| formula | space group | theory | VRH shear modulus G [GPa] | E_VRH [GPa] | C11 [GPa] | C12 [GPa] | C13 [GPa] | C33 [GPa] |
|---|---|---|---|---|---|---|---|---|
| HfAlC2 | P4/mmm, #123 | PET-OMat-S (machine-learned potential) | 120.8 | 301.4 | 398.7 | 96.53 | 113.5 | 350.7 |